Calculated properties

compound, symmetry, system, theory, remark, formation energy [eV]
ZrTi3V2Si6, "Pm, monoclinic", "neutral silicon vacancy (next to 4 Si and 8 Ti), 24-atom cell, from the pure elements", r2SCAN+SOC, doubtful: it includes the strain energy of another functional's geometry, 1.74
CrFe2Ni5, I4/mmm, "neutral Fe-on-Ni antisite (next to 4 Fe and 8 Ni), 32-atom cell, from the pure elements", DFT-r2SCAN, doubtful: it includes the strain energy of another functional's geometry, 0.10
HfFe2B2, "I4/mmm, tetragonal", "neutral iron vacancy, 40-atom cell, from the pure elements", DFT-r2SCAN, -, 2.43
MgY3Zn4, "R-3m, rhombohedral", "neutral zinc vacancy (8-fold site), 32-atom cell, from the pure elements", DFT-PBEsol, -, 1.22
Ga4NP2Sb, "Pmm2, orthorhombic", "neutral antimony vacancy, 32-atom cell, from the pure elements", MACE-MPA-0 (machine-learned potential), -, 0.36
CoPtNi6, "P-6m2, hexagonal", "neutral nickel vacancy (site 2 of 2), 24-atom cell, from the pure elements", PET-OMat-S (machine-learned potential), -, 1.36
BaSrZn2Sn2, "P-3m1, trigonal", "neutral antisite zinc on the tin sublattice, 24-atom cell, from the pure elements", DFT-PBEsol, -, 1.34
Ge3Si2C, "P3m1, trigonal", "neutral antisite carbon on the germanium sublattice (next to 3 Ge and 1 Si), 24-atom cell, from the pure elements", PET-OMAD-S (machine-learned potential), -, 0.72
Sc8As4S3, C2/m, "neutral Sc vacancy (next to 2 As and 3 S), 30-atom cell, from the pure elements", AM05, doubtful: it includes the strain energy of another functional's geometry, 2.43
ZrPt6Al, "P4/mmm, tetragonal", "neutral antisite platinum on the zirconium sublattice, 32-atom cell, from the pure elements", DFT-r2SCAN, -, 5.09
MnCu2O5, "C2/m, monoclinic", "neutral copper vacancy (4-fold site), 32-atom cell, from the pure elements", DFT-HSE06, doubtful: it includes the strain energy of another functional's geometry, -1.52
Hf2Ti4In3, C2/m, "neutral Hf-on-Ti antisite (next to 1 Hf, 6 In and 5 Ti), 27-atom cell, from the pure elements", DFT-HSE06, doubtful: it includes the strain energy of another functional's geometry, -0.08
InGa2AlAs4, "Pm, monoclinic", "neutral antisite indium on the gallium sublattice (site 1 of 2), 32-atom cell, from the pure elements", DFT (LDA), doubtful: it includes the strain energy of another functional's geometry, 0.14
LaRh2NiGa4, "R-3m, rhombohedral", "neutral antisite gallium on the nickel sublattice, 32-atom cell, from the pure elements", DFT-PBEsol, -, 1.58
Hf4SnSe10, "C2/m, monoclinic", "neutral selenium vacancy (site 3 of 5), 30-atom cell, from the pure elements", PET-OMat-S+D3(BJ) (machine-learned potential), -, 2.91
YPd2Sb, P63/mmc, "neutral Sb vacancy, 32-atom cell, from the pure elements", DFT-r2SCAN, -, 2.77
AgZn5, P-62m, "neutral B interstitial, 36-atom cell, Zn-rich", r2SCAN+rVV10, doubtful, 2.93
Ti2TaB6, "P-31m, trigonal", "neutral hydrogen at an interstitial site, 27-atom cell, from the pure elements", DFT (LDA), doubtful: it includes the strain energy of another functional's geometry, 1.50
BaPd2Bi3, "R-3m, rhombohedral", "neutral nitrogen at an interstitial site, 24-atom cell, from the pure elements", DFT-HSE06, doubtful: it includes the strain energy of another functional's geometry, 3.94
Hf2SnS4Se2, "Cm, monoclinic", "neutral hafnium vacancy (site 1 of 2), 27-atom cell, from the pure elements", PET-OMat-S+D3(BJ) (machine-learned potential), -, 7.37
Cd2Zn2Se3Te, "Pm, monoclinic", "neutral antisite cadmium on the tellurium sublattice (next to 1 Cd and 3 Zn), 32-atom cell, from the pure elements", DFT-HSE06, doubtful: it includes the strain energy of another functional's geometry, 3.54
Si5C, "P2/m, monoclinic", "neutral silicon vacancy (site 1 of 5), 24-atom cell, Si-rich", PET-OMAD-S (machine-learned potential), -, 1.73
Cd2SnSi2O8, "C2/m, monoclinic", "neutral tin self-interstitial, 26-atom cell, from the pure elements", DFT-HSE06, doubtful: it includes the strain energy of another functional's geometry, 0.53
GaAl5P3As3, Pm, "neutral As vacancy (site 1 of 3), 24-atom cell, from the pure elements", DFT-HSE06, doubtful: it includes the strain energy of another functional's geometry, 4.33